Simulation summary

According to HSE06 on r2SCAN+rVV10 geometries, a free-standing (101) film of 4 cation layers cut from polar orthorhombic (Pca21) HfO2 (polar axis c, bare) (remark: not checked against measurements; includes the effect of the field from its faces' net charge) has an excess energy per surface area (mean of both faces, relative to the crystal) of 1.785 J/m² and an energy relative to the bulk monoclinic (P21/c) phase of 1086.3 meV per cation. At the HSE06 on r2SCAN+rVV10 geometries level, a free-standing (100) film of 2 cation layers cut from polar orthorhombic (Pca21) ZrO2 (polar axis c, in-plane lattice relaxed, with areas as cut, bare) (remark: not checked against measurements; the film left that phase as it relaxed, and what it became depends on the search) shows an excess energy per surface area (mean of both faces, relative to the crystal) of 0.635 J/m², an energy relative to the bulk monoclinic (P21/c) phase of 572.4 meV per cation and a magnitude of the difference between its faces' vacuum levels of 0.00 eV.